Formula, Symmetry, Method, States at the Fermi level [per eV per atom]
YRhC₂, #38, r2SCAN, 0.18
HoRhZn, Pnma, r2SCAN, 0.44
V₅Mo₄Mn, #123, r2SCAN, 0.62
AgAu5, P-62m, r2SCAN, 0.27
Ag₄Sb, #87, r2SCAN, 0.29
La4RhZn, F-43m, r2SCAN, 0.76
YAu3Al2, Cmmm, r2SCAN, 0.35
BaZn₂Ga, #38, r2SCAN, 0.45